Compound & Symmetry & Functional & Result & observed \\
\hline
tetragonal Cr₂PrLaO₈ & I4̄m2 & r2SCAN+U & electron effective mass m_e* along the c direction 1.5 m₀ & - \\
LiZnPO4 & Pna21 & r2SCAN meta-GGA & electron effective mass along b 0.54 m₀; electron effective mass m_e* along the c direction 0.54 m₀; a-axis electron effective mass 0.54 m₀ & - \\
monoclinic CrCsCl₃ & C2/c & r2SCAN+U+rVV10 & electron effective mass along b 6.8 m₀; electron mass 15° off the [101] direction 7.5 m₀; electron mass 5° off the [101̄] direction 32 m₀ & - \\
C12H14N2NiO4 & C2/c & r2SCAN+rVV10 & m_e* (5° from [001]) 9.8 m₀; electron effective mass along b 13 m₀; electron effective mass at 5° from the normal to the bc plane 24 m₀ & - \\
triclinic TbNaSi₂O₆ & P1̄ & r2SCAN meta-GGA & electron mass 21° off the [11̄1̄] direction 0.55 m₀; electron mass 16° off the [111̄] direction 0.56 m₀; electron mass 25° off the [101] direction 0.58 m₀ & - \\
(CH6N3)(BF4) & R3m & r2SCAN+rVV10 & electron mass m* in the basal (ab) plane 1.9 m₀; electron effective mass m_e* along the c direction 9.9 m₀ & - \\
triclinic C₁₀H₁₀Cl₂N₂OS & P1̄ & r2SCAN+rVV10 & effective electron mass m*_e (∥ [11̄0]) 4.8 m₀; electron mass 29° off the [110] direction 8.2 m₀; m_e* at 9° from the ab-plane normal 19 m₀ & - \\
orthorhombic CdH₂F₄ & Fddd & r2SCAN meta-GGA & electron effective mass along b 0.49 m₀; a-axis electron effective mass 0.50 m₀; electron effective mass m_e* along the c direction 0.55 m₀ & - \\
tetragonal ordered Ge₀.₅Si₀.₅S₂ & I4̄ & r2SCAN meta-GGA & electron mass m* in the basal (ab) plane 1.6 m₀; electron effective mass m_e* along the c direction 0.62 m₀ & - \\
tetragonal IrCs₃F₇ & P4/mbm & r2SCAN meta-GGA & electron mass m* in the basal (ab) plane 47 m₀ & - \\
monoclinic Bi₂DyK₃Se₆ & C2/m & r2SCAN+rVV10 & a-axis electron effective mass 0.35 m₀; electron effective mass along b 0.36 m₀; conduction-band effective mass normal to the (001) plane 8.7 m₀ & - \\
orthorhombic CdRa₂As₂ & Cmc2₁ & r2SCAN+rVV10 & electron effective mass along b 0.11 m₀; electron effective mass m_e* along the c direction 0.14 m₀; a-axis electron effective mass 0.14 m₀ & - \\
rhombohedral SnCr₂MgSe₆ & R3 & r2SCAN meta-GGA & electron mass m* in the basal (ab) plane 0.69 m₀; electron effective mass m_e* along the c direction 0.79 m₀ & - \\
triclinic C₁₁H₁₆O₅ & P1̄ & r2SCAN+rVV10 & electron mass 2° off the [111] direction 5.2 m₀; electron mass 18° off the [11̄1̄] direction 33 m₀ & - \\
monoclinic VO₂ & C2/m & r2SCAN+U & electron effective mass along b 0.96 m₀; m_e* at 9° from the ab-plane normal 1.0 m₀; electron effective mass at 9° from the a axis 6.9 m₀ & - \\
rhombohedral Bi₂Ag₃K₂Rb & R3̄m & r2SCAN+rVV10 & electron mass m* in the basal (ab) plane 0.18 m₀; electron effective mass m_e* along the c direction 1.6 m₀ & - \\
orthorhombic C₆H₉NO₃ & Pca2₁ & r2SCAN+rVV10 & electron effective mass m_e* along the c direction 2.9 m₀; electron effective mass along b 26 m₀; a-axis electron effective mass 33 m₀ & - \\
monoclinic AcNF & C2/m & r2SCAN meta-GGA & electron effective mass along b 0.62 m₀; electron mass 3° off the [101] direction 1.0 m₀; electron mass 3° off the [101̄] direction 2.0 m₀ & - \\
orthorhombic Sb₆O₁₃ & Imm2 & r2SCAN meta-GGA & a-axis electron effective mass 0.39 m₀; electron effective mass m_e* along the c direction 0.54 m₀; electron effective mass along b 0.66 m₀ & - \\
BaSnO3 & R-3m & r2SCAN meta-GGA & electron mass m* in the basal (ab) plane 0.33 m₀; electron effective mass m_e* along the c direction 0.37 m₀ & BaSnO3 (Pm-3m): electron mass = 0.4 m_e (film, 298 K, from thermopower versus carrier density, La-doped, thermopower modulation); BaSnO3 (phase not stated): electron mass = 0.19 m_e (film, La-doped, extrapolated to conduction band minimum, IR spectroscopy and ellipsometry) \\
tetragonal TiLi₂Na₂S₄ & I4̄2m & r2SCAN meta-GGA & electron mass m* in the basal (ab) plane 1.9 m₀; electron effective mass m_e* along the c direction 19 m₀ & - \\
Na6Fe2(CO3)4(SO4) & Fddd & r2SCAN+U & electron effective mass along b 10 m₀; electron effective mass m_e* along the c direction 11 m₀ & - \\
Sr2TeSe & R-3m & r2SCAN+rVV10 & electron mass m* in the basal (ab) plane 0.37 m₀; electron effective mass m_e* along the c direction 0.38 m₀ & - \\
KTcCl5 & P-1 & r2SCAN+rVV10 & effective electron mass m*_e (∥ [101̄]) 0.42 m₀ & - \\
monoclinic MoBiAgO₅ & C2/c & r2SCAN meta-GGA & electron effective mass along b 0.78 m₀; electron mass 5° off the [101̄] direction 0.91 m₀; electron mass 6° off the [101] direction 1.5 m₀ & - \\
rhombohedral Fe₄NiZnO₈ & R3m & r2SCAN+U & electron mass m* in the basal (ab) plane 1.9 m₀; electron effective mass m_e* along the c direction 9.1 m₀ & - \\
orthorhombic IrLi₃H₆ & Pnma & r2SCAN meta-GGA & electron effective mass along b 0.39 m₀; a-axis electron effective mass 0.52 m₀; electron effective mass m_e* along the c direction 0.79 m₀ & - \\
monoclinic VMnK₂Br₆ & P2₁/c & r2SCAN+U+rVV10 & m_e* at 4° from the ab-plane normal 1.0 m₀; electron effective mass along b 1.1 m₀; electron effective mass at 4° from the a axis 1.3 m₀ & - \\
RbCoScCl6 & C2 & r2SCAN+U+rVV10 & electron effective mass along b 13 m₀; a-axis electron effective mass 23 m₀ & - \\
CaCl2-type CaBr2 & Pnnm & r2SCAN+rVV10 & electron effective mass m_e* along the c direction 0.51 m₀; electron effective mass along b 1.2 m₀; a-axis electron effective mass 1.2 m₀ & - \\
tetragonal CaTlLiF₆ & P4₂nm & r2SCAN meta-GGA & electron mass m* in the basal (ab) plane 0.89 m₀; electron effective mass m_e* along the c direction 0.90 m₀ & - \\
orthorhombic Ca₂Rb₃H₄F₃ & Immm & r2SCAN meta-GGA & a-axis electron effective mass 0.69 m₀; electron effective mass along b 0.73 m₀ & - \\